{"compound": "hydroxylated α-cristobalite SiO2(101) with 4.9 single silanols per nm²", "system": "reaction Hf-O-H* + Zr(NMe2)4 → Hf-O-Zr(NMe2)3* + HNMe2 (next cycle's ligand exchange; following O-H* + HfCl4 → O-HfCl3* + HCl and then O-HfCl3* + H2O → O-HfCl2(OH)* + HCl and then O-HfCl2(OH)* + H2O → O-HfCl(OH)2* + HCl and then O-HfCl(OH)2* + H2O → O-Hf(OH)3* + HCl; the grafted Hf is bonded to one O and one OH of the surface), 1.63 nm² cell", "method": "r2SCAN+rVV10", "remark": "not checked against measurements", "adsorption energy of the reactant before it reacts (negative values mean binding) [eV]": -2.20, "overall reaction energy, from separated reactants to separated products [eV]": -1.62, "overall reaction energy at the best site found, separated reactants to separated products [eV]": -1.76, "energy change from separated reactants to products still adsorbed on the surface [eV]": -3.00, "ΔE_des of the gaseous product [eV]": 1.38}
{"compound": "amorphous HfO2 with an unpassivated surface", "system": "ligand transfer O* + SiF4 → O-SiF3* + F*, which hands F to a top Hf atom (originally bonded to 5 O), 1.19 nm² cell", "method": "HSE06-D3(BJ)//r2SCAN+rVV10", "remark": "not checked against measurements; a ligand has nearly transferred in the adsorbed state; one patch of a glass that a learned potential made", "ΔE_ads before reaction (negative if bound) [eV]": -2.37}